Ga-doped ZnO (P63mc, 1.39% of Zn sites substituted, 5.9×10²⁰ cm⁻³), periodic dopants in charge state q = 0, undoped lattice parameters from r2SCAN, w/o SOC by DFT-r2SCAN (remark: not checked against measurements) -> shift of the valence band maximum on doping, referenced to the host atomic cores -0.023 eV, Bloch character retained by the valence band edge 97 %, Ga-projected weight of the valence-band edge 0.0 %, shift of the conduction band minimum on doping, referenced to the host atomic cores -0.050 eV, Bloch spectral weight of the CB edge 99 %, fraction of the conduction band edge state on gallium 1.2 %
α-cristobalite SiO₂(101) surface with 4.9 single silanol groups per nm², band of the bend of OH bonded to Si (the lower in wavenumber of 2 such; one mode per cell) at the reacting site after the step O-H* + SiH3(NiPr2) → O-SiH3* + HNiPr2, 1.6 nm² supercell by r2SCAN+rVV10 (remark: not checked against measurements; the product may have lower forms; less sure, as it couples to atoms that were held) -> infrared intensity I⊥ (per cell, field perpendicular to the surface plane) 25 km/mol
gas-phase reaction NbF → Nb + F by PBE0-D3(BJ) -> Nb-F bond distance to the departing ligand in the reactant complex 1.873 Å, total Wiberg-Mayer bond order to the leaving ligand 0.91, relaxed force constant of the cleaved bond, before cleavage 397 N/m, Bader charge of the leaving ligand in the reactant -0.70 e, bond snapping energy (electronic, unrelaxed fragments) 553 kJ mol⁻¹
amorphous sp²-bonded BN, reaction B-N + H2 → B-H + H-N of one molecule with one B-N bond, mean over 3 typical bonds by r2SCAN+rVV10 (remark: this method missed its lab check on reaction energies; the glass is a bond-switching model; at some sites the attacked bond doesn't fully break) -> reaction energy ΔE referenced to the isolated molecule and the bare glass, negative if favorable 0.45 eV
a-InGaZnO (In:Ga:Zn = 1:3:6), O atom (bonded to 1 In, 1 Ga and 1 Zn; 2.73 Å from the defect) at interstitial H (charge +1; as a hydroxyl; nearest metals Ga at 2.4 Å, Zn at 2.4 Å, Ga at 2.6 Å, In at 2.9 Å and Ga at 3.1 Å) by HSE06 on r2SCAN geometries (remark: such values missed their lab check; a learned potential made the glass) -> ¹⁷O quadrupolar coupling constant C_Q 5.63 MHz
Zn/Ti co-doped rocksalt Al₀.₆₇Sc₀.₃₃N with 4.17% Zn and 4.17% Ti on the cation sites, σ = 0, single SQS configuration, Al₂₈Sc₁₆Ti₂Zn₂N₄₈ by DFT-r2SCAN (remark: the same calculation in HSE06 missed its lab check) -> theoretical VBM–CBM gap (counting any defect levels) 1.36 eV
Ga₂O₃ in the amorphous state, O atom (bonded to 4 Ga at 1.91 to 2.04 Å), quenched sample no. 3, free of defects by DFT-r2SCAN (remark: such values missed their lab check; a learned potential made the glass) -> ¹⁷O quadrupolar coupling constant C_Q 2.23 MHz, quadrupole asymmetry parameter η 0.82
gas-phase dissociative ionization e⁻ + AlMe(NH3) → AlMe + NH3⁺ + 2 e⁻ by PBE0-D3(BJ)//ωB97X-D3(BJ) (remark: not checked against measurements) -> thermodynamic energy threshold E_thr at 0 K 10.48 eV